Calculated properties

baddeleyite-type hafnium dioxide, yttrium-silicon pair (Y<sub>Hf</sub>–Si<sub>Hf</sub>), defect charge 0, electron spin 1/2, point symmetry ~C1 by PBEsol on HSE06 geometries (remark: a lower, rearranged state exists) -> total net spin on hafnium atoms -0.01 electrons, total net spin on oxygen atoms 1.01 electrons, total net spin on silicon atoms 0.00 electrons, total net spin on yttrium atoms 0.01 electrons
HfZrO4 [Pc], Ti on Hf's site next to Y on Hf's site, polar orthorhombic phase, Hf and Zr in alternate (001) planes, charge 0, spin 1/2, about C1 symmetry by r2SCAN on HSE06 geometries (remark: a lower, rearranged state exists) -> total net spin on hafnium atoms -0.01 electrons, total net spin on oxygen atoms 1.05 electrons, total net spin on titanium atoms -0.03 electrons, total net spin on yttrium atoms 0.00 electrons, total net spin on zirconium atoms -0.01 electrons